Calculated properties

* Ba5RaAs3I3 (Cm): r²SCAN (remark: doubtful) harmonic mean of the directional hole effective masses 1.566 m_e
* ScNbO4 (Cmc2_1): HSE06 volume 12.6 Å3/atom
* Ge5C3 (Cm), -1% biaxial strain in the (001) plane: r²SCAN longest C bond length in the first coordination shell 1.561 Å, (001) out-of-plane strain 0.856 %
* Al2SiTe (I-42d): PET-OMat-S (machine-learned potential) enthalpy of formation -0.15 eV/atom
* ZrPt2S5Se (P3m1), fixed TiPt2S5Se cell: r²SCAN+D3(BJ) ⟨dNN⟩ 2.440 Å, average of the 6 shortest interatomic distances from the Zr site 2.584 Å
* InAlWO6 (P-31c), +1% biaxial strain parallel to (0001): LDA computed energy gap 2.38 eV
* FePtNi2N (P4/mmm): PBEsol (remark: not the ground state) net magnetization 0.00 μB per atom
* RuCoPbO6 (P312), at 6 GPa: r²SCAN min. optical phonon freq. at Γ (imag. as negative) 106.0 cm⁻¹
* Ga4NAs2P (I-42m): PBEsol enthalpy of formation -0.27 eV/atom
* ZrTaNb2Ge2 (P4mm): r²SCAN mean density of states in a window of roughly ±0.4 eV centred on EF 0.385 states/eV per atom, highest Γ-point phonon frequency of the simulation cell 311.0 cm⁻¹
* 1T-TiSe2: r²SCAN+D3(BJ) mean density of states in a window of roughly ±0.2 eV centred on EF 0.232 states/eV per atom, Fermi velocity averaged over the Fermi surface 3.264 10⁵ m/s
* CsTaOBr4 (C2): PBEsol enthalpy of formation -1.71 eV/atom